First-principles data

## cubic CsRbSnI₆ in F-43m
TPSS results
remark: doubtful: it includes the strain energy of another functional's geometry
Cs₂SnI₆–Rb₂SnI₆ mixing energy (Fm-3m endmembers as reference): 0.219 meV per atom